First-principles data

Compound & Space group & Functional & Energy of mixing from InSb and AlSb in the P63mc structure [meV/atom] \\
\hline
Al$_5$InSb$_6$ & P31m & HSE & 1.909 \\